(101) triniobium aluminide surface [P4_2/n, #86] | r2SCAN meta-GGA | surface energy: 2.09 J m-2
(01-12) Ta2Co3Ni surface [R-3m, #166] | r2SCAN meta-GGA | surface energy: 2.93 J m-2
LiBiSe2 [Fd-3m], (110) surface | r2SCAN+rVV10 | surface energy: 0.49 J m-2
(0001) La2GdO4 surface [P-3m1, #164] | r2SCAN meta-GGA | surface energy: 0.69 J m-2
(02-21) Pb3Fe4O9 surface [R-3, #148] | r2SCAN+U (remark: perhaps lowered by a distortion) | surface energy: 0.76 J m-2
Sc2RhIr11Sn2B2 [Pmm2], (101) surface | r2SCAN meta-GGA | surface energy: 2.24 J m-2
(110) Rb8Ag2WS8 surface [C2, #5] | r2SCAN meta-GGA (remark: may be polar) | surface energy: 0.20 J m-2
(201) NbV2Ga surface [P4_2/mmc, #131] | r2SCAN meta-GGA | surface energy: 2.16 J m-2
(11-20) Lu3MgZrN5 surface [P3m1, #156] | r2SCAN meta-GGA | surface energy: 2.41 J m-2
Sc6Co8Ir8Si7 [Fm-3m], (311) surface | r2SCAN meta-GGA | surface energy: 2.22 J m-2
(001) Cs2Ag2PaTe4 surface [C222, #21] | r2SCAN+rVV10 | surface energy: 0.38 J m-2
(110) CuAl2-type dimanganese boride surface | r2SCAN meta-GGA | surface energy: 2.71 J m-2